Computed values

With ωB97X-D3(BJ), we obtain for the gas-phase abstraction pathway from RhH(PF₃)₄ + H to Rh(PF₃)₄ + H₂ an activation entropy at 298 K and 1 bar (from separated reactants, doublet path) of -84.9 J/(mol K) and a zero-point contribution to the activation enthalpy (from separated reactants, doublet path) of -0.3 kJ/mol.

With ωB97X-D3(BJ), we obtain for the gas-phase protolysis Rh(C2H4)2Cp + CH3SH → Rh(C2H4)2(CH3S) + CpH an activation entropy at 298 K and 1 bar (from separated reactants, singlet path) of -172.2 J/(mol K) and a zero-point contribution to the activation enthalpy (from separated reactants, singlet path) of -4.3 kJ/mol.

Calculations on the gas-phase formation of GeClF₃ and HCl from GeCl₂F₂ and HF by protonolysis with ωB97X-D3(BJ) yield an activation entropy at 298 K and 1 bar (from separated reactants, singlet path) of -138.2 J/(mol K) and a zero-point contribution to the activation enthalpy (from separated reactants, singlet path) of -2.2 kJ/mol.

Calculations on the gas-phase abstraction Ru(MeCp)2 + NH2 → Ru(cyclo[C(CH2)CHCHCHCH])(MeCp) + NH3 with ωB97X-D3(BJ) yield an activation entropy at 298 K and 1 bar (from separated reactants, doublet path) of -139.8 J/(mol K) and a zero-point contribution to the activation enthalpy (from separated reactants, doublet path) of -1.5 kJ/mol.

Calculations on the gas-phase oxygen transfer CuI + N2O → CuOI + N2 with ωB97X-D3(BJ) (remark: spin-contaminated) yield an activation entropy at 298 K and 1 bar (from separated reactants, singlet path) of -120.8 J/(mol K) and a zero-point contribution to the activation enthalpy (from separated reactants, singlet path) of -7.2 kJ/mol.

With ωB97X-D3(BJ), we obtain for the gas-phase protolysis Ta(N(CH3)2)5 + CH3CH(CH3)OH → Ta(CH3CH(CH3)O)(N(CH3)2)4 + HN(CH3)2 an activation entropy at 298 K and 1 bar (from separated reactants, singlet path) of -219.3 J/(mol K) and a zero-point contribution to the activation enthalpy (from separated reactants, singlet path) of 2.4 kJ/mol.

Calculations on the gas-phase reaction of ZrCl₄ with CH₃C(O)OH to form Zr(CH₃C(O)O)Cl₃ by proton transfer and HCl elimination with ωB97X-D3(BJ) yield an activation entropy at 298 K and 1 bar (from separated reactants, singlet path) of -162.1 J/(mol K) and a zero-point contribution to the activation enthalpy (from separated reactants, singlet path) of -8.1 kJ/mol.

Calculations on the gas-phase addition Nb((CH3)3CN)(N(CH3)2)3 + N2H4 → Nb((CH3)3CNH)(N(CH3)2)3(NH2NH) with ωB97X-D3(BJ) yield an activation entropy at 298 K and 1 bar (from separated reactants, singlet path) of -172.4 J/(mol K) and a zero-point contribution to the activation enthalpy (from separated reactants, singlet path) of -7.0 kJ/mol.

Calculations on the abstraction reaction W(CH₃)₆ + NH₂ → W(CH₂)(CH₃)₅ + NH₃ in the gas phase with ωB97X-D3(BJ) yield an activation entropy at 298 K and 1 bar (from separated reactants, doublet path) of -138.6 J/(mol K) and a zero-point contribution to the activation enthalpy (from separated reactants, doublet path) of -1.1 kJ/mol.

Calculations on the gas-phase formation of SiCl(NH₂)₃ and CH₄ from SiCl(CH₃)(NH₂)₂ and NH₃ by protonolysis with ωB97X-D3(BJ) yield an activation entropy at 298 K and 1 bar (from separated reactants, singlet path) of -175.9 J/(mol K) and a zero-point contribution to the activation enthalpy (from separated reactants, singlet path) of 1.5 kJ/mol.

Calculations on the gas-phase protolysis Mo(CH3O)Cl3 + CH3OH → Mo(CH3O)2Cl2 + HCl with ωB97X-D3(BJ) yield an activation entropy at 298 K and 1 bar (from separated reactants, triplet path) of -177.7 J/(mol K) and a zero-point contribution to the activation enthalpy (from separated reactants, triplet path) of -8.0 kJ/mol.

With ωB97X-D3(BJ), we obtain for the gas-phase formation of Ga(CH₃)₂Br and CH₄ from Ga(CH₃)₃ and HBr by protonolysis an activation entropy at 298 K and 1 bar (from separated reactants, singlet path) of -141.8 J/(mol K) and a zero-point contribution to the activation enthalpy (from separated reactants, singlet path) of 2.6 kJ/mol.